In3Ir2RhMg3 in P-62m, No. 189; r2SCAN; mean Bader atomic volume of magnesium: 5.8 Å^3; mean Bader atomic volume of rhodium: 22.5 Å^3; mean Bader atomic volume of iridium: 29.5 Å^3; mean Bader atomic volume of indium: 20.2 Å^3